First-principles data

Crystal, Space group, System, Theory, Remark, Result, measured
hexagonal CsSc12Ga6Te12, No. 189, -, r2SCAN+rVV10, -, density 4.95 g/cm³; energy above competing phases 44 meV/atom; cohesive energy 4.39 eV/atom; states at Fermi level 0.39 per eV per atom, -
K3B9C19N4, P-6m2, -, DFT (r2SCAN), -, shear modulus 60 GPa; Young's modulus 147 GPa, -
monoclinic ZnHfZrN3, No. 8, -, DFT (r2SCAN), -, density 7.83 g/cm³; energy above competing phases 99 meV/atom; cohesive energy 6.02 eV/atom; states at Fermi level 0.06 per eV per atom, -
hexagonal La3CuSnSe7, No. 173, -, r2SCAN+rVV10, -, depth of the self-trapped hole's level 0.23 eV; hole self-trapping energy 0.01 eV, -
triclinic Ba4Mn4SiO3(PO4)(P2O7)3, No. 1, -, r2SCAN+U, the magnetic order is undecided, largest atomic moment 4.18 μB; magnetisation 0.18 T; lead of parallel spins over the best other order -2 meV per magnetic atom, -
orthorhombic Mg2IrO4, No. 74, -, DFT (r2SCAN), -, largest atomic moment 0.45 μB; magnetisation 0.00 T; lead of parallel spins over the best other order -10 meV per magnetic atom, -
monoclinic La8Ni2RuCu, No. 6, -, r2SCAN+rVV10, -, formation energy -0.20 eV/atom, -
hexagonal Zr2Pb, No. 194, oxygen in an interstitial position, DFT (r2SCAN), -, change of the cell's net moment with one O atom added 0.69 μB, -
Bi3FeO7, P21, -, r2SCAN+U+rVV10, -, largest atomic moment 3.90 μB; magnetisation 0.00 T; lead of parallel spins over the best other order -37 meV per magnetic atom, -
rhombohedral Hf3C2S2, No. 166, (0001)-oriented surface, DFT (r2SCAN), -, surface energy 0.06 J/m2, -
monoclinic GeS, No. 6, -, r2SCAN+rVV10, -, density 4.16 g/cm³; energy above competing phases 40 meV/atom; cohesive energy 3.83 eV/atom, GeS (Pnma): cohesive energy = 715 kJ/mol (heats of formation); GeS (amorphous): density = 3.31 g/cm³
monoclinic K2Ti4O9, No. 12, -, r2SCAN+rVV10, -, shear modulus 41 GPa; Young's modulus 106 GPa, -
rhombohedral Cs2Y3BO4N2, No. 166, -, r2SCAN0, -, calculated least direct gap 4.35 eV; density 5.22 g/cm³; energy above competing phases 74 meV/atom, -
rhombohedral Sc7PtSb3Te3, No. 146, -, DFT (r2SCAN), -, net magnetic moment 0.13 μB/atom, -
triclinic Zn3BeAlAsS4, No. 1, -, hybrid DFT (HSE06), -, calculated least direct gap 3.42 eV, -
orthorhombic Zr3NbN4, No. 65, -, DFT (r2SCAN), -, density 7.49 g/cm³; energy above competing phases 65 meV/atom; cohesive energy 7.07 eV/atom; states at Fermi level 0.38 per eV per atom, -
orthorhombic Eu4MgC3P2, No. 62, -, DFT (r2SCAN), -, volume 19.6 Å³/atom, -
CsMgScSe2S, P21/m, -, hybrid DFT (HSE06), -, calculated band gap 2.80 eV, -
Mg4Co7P6, Im-3m, -, DFT (r2SCAN), -, formation energy -0.54 eV/atom, -
triclinic Ag3AuIn2(SO4)6, No. 2, -, r2SCANh, -, volume 13.7 Å³/atom, -
HgMoSe2, P-6m2, -, r2SCAN+rVV10, -, volume 22.4 Å³/atom, -
rhombohedral Bi3Se2S2, No. 166, non-spin-polarized, r2SCAN+rVV10, -, density 7.27 g/cm³; cohesive energy 3.05 eV/atom; states at Fermi level 0.335 per eV per atom, -
RbReO4, Pbcn, -, r2SCAN+rVV10, -, net magnetic moment 0.00 μB/atom, -
rhombohedral ordered Hg0.5Cd0.5O, No. 166, -, hybrid DFT (HSE06), -, net magnetic moment 0.00 μB/atom, -